First-principles data

formula	space group	method	result
Ba2Pt3	P6_3/mmc	r2SCAN+rVV10	density 11.52 g/cm³; cohesive energy 5.31 eV/atom; states at Fermi level 0.28 per eV per atom
CaLa3Ni4O12	Im-3	DFT-r2SCAN	density 6.70 g/cm³; energy above competing phases 33 meV/atom; cohesive energy 5.64 eV/atom; states at Fermi level 0.09 per eV per atom
Na2MgSi	P6_3/mmc	DFT-r2SCAN	density 1.75 g/cm³; energy above competing phases 1 meV/atom; cohesive energy 2.23 eV/atom
perovskite CaFeO3	Pnma	DFT-r2SCAN	density 4.53 g/cm³; energy above competing phases -31 meV/atom; cohesive energy 5.33 eV/atom; states at Fermi level 0.06 per eV per atom
Ba3Si2B6O16	P-1	DFT-r2SCAN	density 4.19 g/cm³; energy above competing phases 51 meV/atom; cohesive energy 6.55 eV/atom
ZnMn2F6	P4_2/mnm	DFT-r2SCAN	density 4.26 g/cm³; energy above competing phases 4 meV/atom; cohesive energy 4.26 eV/atom
TlCrICl2	I4/m	DFT-PBE	density 4.64 g/cm³; energy above competing phases 31 meV/atom; cohesive energy 2.93 eV/atom
K2FeP2	Ibam	DFT-r2SCAN	density 2.47 g/cm³; energy above competing phases 54 meV/atom; cohesive energy 3.07 eV/atom; states at Fermi level 0.27 per eV per atom